Calculated properties

Crystal, System, Method, Remark, Result
hydroxylated α-cristobalite SiO2(101) (4.9 single silanols/nm²), "reaction O-H* + HfCp(NMe2)3 → O-Hf(NMe2)3* + CpH (with further changes of bonds; HfCp(NMe2)3 = (cyclopentadienyl)tris(dimethylamido)hafnium), surface cell area 1.63 nm²", HSE06-D3(BJ)//r²SCAN+rVV10, not checked against measurements; other bonds change too; the gaseous product is hardly bound there, energy change of reaction from isolated reactants to adsorbed products -1.52 eV
disordered RuO2 on Ru(0001) with an OH density of 3.8 nm⁻² (ruthenium native-oxide model), "MoCl5 adsorbed on a full inhibitor layer of 3-hexyne (bound by hexyne → C6H10*; 0.6 per nm²), surface cell area 1.57 nm²", transition-state theory on optB88-vdW//r²SCAN+rVV10, not checked against measurements; its electronic state is in doubt; one patch of a glass that a learned potential made; with estimated vibrations, "Arrhenius parameter E_a of molecular desorption at 400 °C 1.89 eV; log10[k_des,mol (s⁻¹)] at 250 °C 0.7; log10[k_des,mol (s⁻¹)] at 400 °C 4.8; log10[k_des,mol (s⁻¹)] at 550 °C 7.4"
OH-terminated a-MoO3 (4.1 OH/nm²) as a model for molybdenum native oxide, "reaction O-H* + HfCl4 → O-HfCl3* + HCl at a full inhibitor layer of ethanol (bound by EtOH + OH* → C2H5O* + H2O; 3.4 per nm²), less one molecule per cell,, lateral cell area 1.46 nm², under 10 Pa of gas", transition-state theory on rev-vdW-DF2//r²SCAN+rVV10, "not checked against measurements; from a constrained structure, not a true saddle; one patch of a glass that a learned potential made; the products lie above the transition state; with estimated vibrations", "log10 of the net rate per site in s⁻¹ at 150 °C, ignoring competing reactions 0.2; log10 of the net rate per site in s⁻¹ at 250 °C, ignoring competing reactions 2.4; log10 of the net rate per site in s⁻¹ at 350 °C, ignoring competing reactions 2.4"
bare TiN(100), "tricarbonyl(cycloheptatriene)molybdenum adsorbed on a full inhibitor layer of pyridine (bound by pyridine → C5H4N* + ½ H2; 4.5 per nm²), 1.78 nm² cell", transition-state theory on r²SCAN+rVV10, not checked against measurements; its electronic state is in doubt; with estimated vibrations, "log10[k_des,mol (s⁻¹)] at 150 °C 12.0"